AlMe3 adsorbed on bare Si(111), with adatoms and rest atoms (2×2), undissociated, 0.65 molecules/nm²
functional: RPBE-D3//r²SCAN+rVV10
remark: the same calculation in r2SCAN+rVV10 missed its lab check; at best metastable, as a reacted form is lower in r2SCAN+rVV10
ΔE_ads relative to ½ Al2(CH3)6(g): -0.54 eV

InGaZnO₄ (amorphous), O atom (bonded to 2 In and 1 Zn; 3.87 Å from the defect) at an O vacancy (charge 0; the missing O was bonded to 2 Ga and 1 Zn; nearest metals Ga at 1.6 Å, Zn at 1.6 Å, Ga at 1.7 Å, Zn at 3.1 Å and In at 3.3 Å)
functional: DFT (r2SCAN)
remark: not checked against measurements; a learned potential made the glass; with the core hole its sign may differ
O 1s binding energy shift in the initial-state approximation, relative to the O mean in the pristine film: -0.29 eV
initial-state oxygen 1s core-electron binding energy minus that of the same atom without the defect: -0.07 eV

amorphous SiO2 with 4.1 OH per nm², reaction O-[C3H9Si]* + Hf(MeCp)2Me(OMe) → O-Hf(MeCp)2(OMe)* + [C3H9Si]Me (Hf(MeCp)2Me(OMe) = methoxo(methyl)bis(methylcyclopentadienyl)hafnium) at a full inhibitor layer of (dimethylamino)trimethylsilane (bound by SiMe3(NMe2) + H* → SiC3H9* + C2H7N; 2.8 per nm²), less one molecule per cell,, 1.45 nm² cell, gas at 10 Pa
functional: transition-state theory on HSE06-D3(BJ)//r²SCAN+rVV10
remark: not checked against measurements; an unconfirmed saddle; one patch of a glass that a learned potential made; the slab has a lower form; with estimated vibrations
log10(k/s⁻¹) from the adsorbed state at 250 °C: -12.0

CCCCO(ads) → CCC(ads) + CO(ads) on Ru(101̄1)
functional: harmonic transition-state theory on optB88-vdW//rev-vdW-DF2
remark: the same calculation in rev-vdW-DF2 missed its lab check on barriers
log10 of the rate constant of the forward reaction in s⁻¹ at 200 °C: 9.6
log10 of the rate constant of the forward reaction in s⁻¹ at 300 °C: 10.2
log10 of the rate constant of the forward reaction in s⁻¹ at 400 °C: 10.7
log10 of the reverse reaction rate per site in s⁻¹ at unit coverages and 300 °C: 3.0

amorphous HfO₂ with 6.7×10¹⁴ OH/cm², reaction O-H* + Ru(tmm)(CO)3 → O-Ru(CO)3(tmm·H)* (Ru(tmm)(CO)3 = tricarbonyl(trimethylenemethane)ruthenium) at a full inhibitor layer of aniline (bound by aniline + OH* → C6H6N* + H2O; 4.2 per nm²), cell footprint 1.19 nm², gas pressure set to 10 Pa
functional: transition-state theory on ωB97M-V//r²SCAN+rVV10
remark: not checked against measurements; from a constrained structure, not a true saddle; one patch of a glass that a learned potential made; the final products' energy is unknown; with estimated vibrations
log10(r_net / s⁻¹) per site at 150 °C, competing reactions neglected: -52.8
log10(r_net / s⁻¹) per site at 250 °C, competing reactions neglected: -43.1
log10(r_net / s⁻¹) per site at 350 °C, competing reactions neglected: -36.4